Computed values

r2SCAN + transition-state theory gives O vacancy in low-density a-InGaZnO4 (density 4.75 g/cm³) (mean across sites) (remark: a learned potential made the glass; not checked against measurements) a log10 of the lowest-barrier hop's rate per second (charge +2, the vacancy moves, at 100 °C) of 3.1, a log10 of the lowest-barrier hop's rate per second (charge +2, the vacancy moves, at 250 °C) of 5.9 and a log10 of the lowest-barrier hop's rate per second (charge +2, the vacancy moves, at 400 °C) of 7.4.